compound  case  theory  remark  result
amorphous hydrogenated silicon with 10 at.% hydrogen content (simulated as H12Si108)  one CH4 molecule, at one cell's bottleneck, in a ring of 11 Si atoms, centred 0.84 Å from the nearest atom of the undisturbed glass, closest contact H to H 1.86 Å, at the transition state  r2SCAN+rVV10  a learned potential made the glass  total Bader charge of the molecule -0.10 e; longest intramolecular bond length 1.088 Å; largest atomic displacement u_max (glass atoms only) 1.56 Å; strain energy stored in the glass 1.64 eV
amorphous SiO2  one H2 molecule, at one cell's bottleneck, in a ring of 6 Si and 6 O atoms, centred 2.3 Å from the nearest atom of the undisturbed glass, closest contact H to O 2.42 Å, at the transition state  r2SCAN+rVV10  a learned potential made the glass  total Bader charge of the molecule 0.01 e; separation of the bonded atoms in the molecule 0.739 Å; largest atomic displacement u_max (glass atoms only) 0.24 Å; strain energy stored in the glass 0.04 eV
organosilicate glass (SiCOH) with one methyl group to three Si (modelled as Si30C10O55H30)  one NO molecule, at one cell's lowest site, centred 2.2 Å from the nearest atom of the undisturbed glass, closest contact O to H 2.57 Å, at rest  r2SCAN+rVV10  the glass is a bond-switching model; the search can miss sites where the gas takes an electron or reacts; a lower site may be missing  total Bader charge of the molecule -0.02 e; on-molecule spin as a fraction of the free-molecule spin (S/S_free) 0.97; separation of the bonded atoms in the molecule 1.167 Å; largest atomic displacement u_max (glass atoms only) 0.47 Å; strain energy stored in the glass 0.03 eV
amorphous silicon oxyfluoride (SiOF) whose F atomic fraction is 7% (represented by Si36F8O68)  one triplet O2 molecule, transition state at a single cell's bottleneck: centre to nearest atom of the empty glass 2.51 Å, shortest guest–glass separation O···F 2.64 Å  r2SCAN+rVV10  the glass is a bond-switching model; the search can miss sites where the gas takes an electron or reacts  total Bader charge of the molecule -0.02 e; on-molecule spin as a fraction of the free-molecule spin (S/S_free) 0.99; separation of the bonded atoms in the molecule 1.224 Å; largest atomic displacement u_max (glass atoms only) 0.52 Å; strain energy stored in the glass 0.08 eV
low-k organosilicate glass (SiCOH) with a 1:1 CH3:Si ratio (Si22C22O33H66 supercell)  one triplet O2 molecule, transition state at a single cell's bottleneck: centre to nearest atom of the empty glass 2.02 Å, shortest guest–glass separation O···H 2.43 Å  r2SCAN+rVV10  the glass is a bond-switching model; the search can miss sites where the gas takes an electron or reacts; a lower path may be missing  total Bader charge of the molecule -0.03 e; on-molecule spin as a fraction of the free-molecule spin (S/S_free) 0.99; separation of the bonded atoms in the molecule 1.224 Å; largest atomic displacement u_max (glass atoms only) 1.30 Å; strain energy stored in the glass 0.18 eV
hydrogenated a-SiC containing 42 atom % H (Si40C44H60 supercell)  one CH4 molecule, most stable site in a single supercell, center 2.35 Å from the nearest unperturbed host atom, shortest guest–host distance d(H–H) = 1.90 Å, static  r2SCAN+rVV10  the glass is a bond-switching model  total Bader charge of the molecule -0.02 e; longest intramolecular bond length 1.093 Å; largest atomic displacement u_max (glass atoms only) 0.35 Å; strain energy stored in the glass 0.04 eV
amorphous carbon-doped silicon oxide (SiCOH) with a methyl/Si molar ratio of two thirds (represented by Si27C18O45H54)  one H2 molecule, most stable site in a single supercell, center 2.87 Å from the nearest unperturbed host atom, shortest guest–host distance d(H–H) = 2.73 Å, static  r2SCAN+rVV10  the glass is a bond-switching model  total Bader charge of the molecule 0.00 e; separation of the bonded atoms in the molecule 0.746 Å; largest atomic displacement u_max (glass atoms only) 0.20 Å; strain energy stored in the glass 0.00 eV
BPSG (Si28B6P4O75 model, Si:B:P = 14:3:2)  one NH3 molecule, static geometry at the minimum-energy site of one simulation cell, centre 2.2 Å from the closest atom of the guest-free glass, closest contact N···B = 1.69 Å  r2SCAN+rVV10  the glass is a bond-switching model; a structure isn't fully relaxed  total Bader charge of the molecule 0.08 e; longest intramolecular bond length 1.026 Å; largest atomic displacement u_max (glass atoms only) 0.45 Å; strain energy stored in the glass 1.37 eV
amorphous SiOCN with 11% H (modelled as Si40O40N18C10H14)  one HCl molecule, at one cell's lowest site, centred 2.7 Å from the nearest atom of the undisturbed glass, closest contact H to O 1.74 Å, at rest  r2SCAN+rVV10  the glass is a bond-switching model; for the intact gas, which may also react with the glass  total Bader charge of the molecule -0.03 e; separation of the bonded atoms in the molecule 1.317 Å; largest atomic displacement u_max (glass atoms only) 0.99 Å; strain energy stored in the glass 0.04 eV
amorphous silicon oxycarbide with 9% C and no H (modelled as Si42C10O64)  one NO molecule, at one cell's lowest site, centred 2.91 Å from the nearest atom of the undisturbed glass, closest contact N to O 2.97 Å, at rest  r2SCAN+rVV10  the glass is a bond-switching model; the search can miss sites where the gas takes an electron or reacts  total Bader charge of the molecule 0.00 e; on-molecule spin as a fraction of the free-molecule spin (S/S_free) 0.97; separation of the bonded atoms in the molecule 1.164 Å; largest atomic displacement u_max (glass atoms only) 0.07 Å; strain energy stored in the glass 0.01 eV
amorphous SiO2 with one OH group to six Si (modelled as Si36O75H6)  one N2 molecule, at one cell's lowest site, centred 3.01 Å from the nearest atom of the undisturbed glass, closest contact N to O 3.02 Å, at rest  r2SCAN+rVV10  the glass is a bond-switching model  total Bader charge of the molecule -0.01 e; separation of the bonded atoms in the molecule 1.112 Å; largest atomic displacement u_max (glass atoms only) 0.08 Å; strain energy stored in the glass 0.01 eV
amorphous phase of Si4O5N2  one H2 molecule, saddle-point configuration at one model cell's migration bottleneck, inside a ring containing 7 Si, 3 N and 4 O, centre 2.22 Å from the nearest atom of the guest-free glass, minimum guest–host distance 2.25 Å (H–O)  r2SCAN+rVV10  a learned potential made the glass  total Bader charge of the molecule 0.00 e; separation of the bonded atoms in the molecule 0.743 Å; largest atomic displacement u_max (glass atoms only) 0.17 Å; strain energy stored in the glass 0.07 eV
OSG network (SiCOH) of composition Si32C16O48H32 whose bridging units are 25% CH2  one H2 molecule, most stable site in a single supercell, center 2.55 Å from the nearest unperturbed host atom, shortest guest–host distance d(H–H) = 2.56 Å, static  r2SCAN+rVV10  the glass is a bond-switching model  total Bader charge of the molecule 0.00 e; separation of the bonded atoms in the molecule 0.746 Å; largest atomic displacement u_max (glass atoms only) 0.06 Å; strain energy stored in the glass 0.00 eV
amorphous Si2N2O  one N2 molecule, at one cell's bottleneck, in a ring of 5 Si, 4 N and 1 O atoms, centred 1.87 Å from the nearest atom of the undisturbed glass, closest contact N to O 2.18 Å, at the transition state  r2SCAN+rVV10  a learned potential made the glass; for the intact gas, which may also react with the glass  total Bader charge of the molecule -0.21 e; separation of the bonded atoms in the molecule 1.127 Å; largest atomic displacement u_max (glass atoms only) 0.51 Å; strain energy stored in the glass 1.50 eV
amorphous Ta3N5  one H2O molecule, at one cell's lowest site, centred 2.33 Å from the nearest atom of the undisturbed glass, closest contact H to N 2.20 Å, at rest  r2SCAN+rVV10  a learned potential made the glass; for the intact gas, which may also react with the glass  total Bader charge of the molecule 0.01 e; longest intramolecular bond length 0.984 Å; largest atomic displacement u_max (glass atoms only) 0.20 Å; strain energy stored in the glass 0.46 eV
amorphous SiCN:H dielectric whose H atomic fraction is 21% (represented by Si46N32C26H28)  one HCl molecule, saddle point at one simulation cell's bottleneck, Si11C5N6 ring, centered 1.77 Å from the closest atom of the pristine glass, closest contact H···H = 1.42 Å  r2SCAN+rVV10  the glass is a bond-switching model; for the intact gas, which may also react with the glass  total Bader charge of the molecule -0.05 e; separation of the bonded atoms in the molecule 1.314 Å; largest atomic displacement u_max (glass atoms only) 0.64 Å; strain energy stored in the glass 0.63 eV
amorphous SiBCN with 8% H (modelled as Si28B24N54C8H10)  one N2 molecule, at one cell's bottleneck, in a ring of 5 Si, 2 B and 7 N atoms, centred 1.59 Å from the nearest atom of the undisturbed glass, closest contact N to H 1.93 Å, at the transition state  r2SCAN+rVV10  the glass is a bond-switching model; for the intact gas, which may also react with the glass  total Bader charge of the molecule -0.07 e; separation of the bonded atoms in the molecule 1.114 Å; largest atomic displacement u_max (glass atoms only) 0.62 Å; strain energy stored in the glass 0.42 eV
hydrogenated amorphous carbon (a-C:H) with 36% H (modelled as C96H54)  one CO2 molecule, at one cell's bottleneck, centred 1.79 Å from the nearest atom of the undisturbed glass, closest contact O to H 1.90 Å, at the transition state  r2SCAN+rVV10  the glass is a bond-switching model; for the intact gas, which may also react with the glass  total Bader charge of the molecule -0.07 e; longest intramolecular bond length 1.169 Å; largest atomic displacement u_max (glass atoms only) 0.31 Å; strain energy stored in the glass 0.36 eV
amorphous phosphosilicate with a 1:8 phosphorus-to-silicon atom ratio (represented by Si32P4O74)  one NO molecule, most stable site in a single supercell, center 3.12 Å from the nearest unperturbed host atom, shortest guest–host distance d(O–O) = 3.08 Å, static  r2SCAN+rVV10  the glass is a bond-switching model; the search can miss sites where the gas takes an electron or reacts  total Bader charge of the molecule 0.00 e; on-molecule spin as a fraction of the free-molecule spin (S/S_free) 0.99; separation of the bonded atoms in the molecule 1.165 Å; largest atomic displacement u_max (glass atoms only) 0.04 Å; strain energy stored in the glass 0.00 eV
non-crystalline sp² BN  one H2 molecule, transition-state structure in the ring of 7 B and 7 N forming one cell's limiting constriction, whose centre lies 1.66 Å from the nearest atom of the undistorted network, shortest contact 1.98 Å from guest H to host N  r2SCAN+rVV10  the glass is a bond-switching model; bonds of the glass change; for the intact gas, which may also react with the glass  total Bader charge of the molecule -0.03 e; separation of the bonded atoms in the molecule 0.741 Å; largest atomic displacement u_max (glass atoms only) 0.67 Å; strain energy stored in the glass 0.66 eV